Computed values

Ba3Bi2(PO4)4(100) (C2/c), top layer a half layer of Ba, then O, from the bulk band edges
functional: r2SCAN
IP: 4.9 eV